{"formula": "Hf3GeO8", "sg": "I-42m", "xc": "PBEsol, for one domain at 0 K", "abs(d_33) [pC/N]": 0.0}
{"formula": "hexagonal lanthanum tribromide", "sg": "P6₃/m, No. 176", "xc": "r2SCAN", "r2SCAN high-frequency relative permittivity": 4.20}
{"formula": "SrLuTcH₆", "sg": "P6₃mc, No. 186", "xc": "r2SCAN", "enthalpy of formation [eV/atom]": -0.58}
{"formula": "lead chloroiodide", "sg": "Pnma, No. 62", "xc": "r2SCAN+rVV10", "static relative permittivity": 68.7}